With PBE, we obtain for Al$_{4}$AsPS$_{3}$ (P-6m2) (remark: doubtful: the cell and its end members may not have kept one structure) an E$_{mix}$ (ref. Al$_{4}$P$_{2}$S$_{3}$ and Al$_{4}$As$_{2}$S$_{3}$, both P-6m2) of 14.56 meV per atom.